Simulation summary

Formula, Symmetry, Case, Functional, Remark, Result
BiScSb2S6, R3m, -, HSE06+D3(BJ), -, lowest Γ-point phonon frequency excluding acoustic modes (imaginary reported as negative) 23.77 1/cm
AgAu₆Li, Cmmm, +1.5% uniaxial deformation along [010], r2SCAN+SOC, -, average volume per atom 16.9 Å^3/atom
Mo₂Nb₂RhTa, I4mm, at p = 16 GPa, r2SCAN+SOC, -, average volume per atom 15.5 Å^3/atom
CaCrF₆, R3̄m, -, MACE-MPA-0 (machine-learned potential), -, lowest Γ-point phonon frequency excluding acoustic modes (imaginary reported as negative) -107.6 1/cm
Re₄S₅Se₃, P3m1, using the W₄S₅Se₃ cell parameters, EV93, -, magnetization M 0.21 μ_B/atom
CMoNbRu, P6̄m2, -, GGA-PBEsol, -, lowest Γ-point phonon frequency excluding acoustic modes (imaginary reported as negative) 58.36 1/cm; phonon-limited basal-plane resistivity at room temperature 30.26 μΩ cm; e-ph resistivity at room temperature (I ∥ c) 52.72 μΩ cm; e-ph coupling constant 0.689; mean free path of electrons at room temperature 2.921 nm
MgYCu2, Fm-3m, -, HSE, -, E_form -0.21 eV atom⁻¹
Ti2Ni, I4/mmm, +2.4% biaxial strain in the (001) plane, DFT-LDA, without LO-TO splitting, ω_max(Γ) 328 1/cm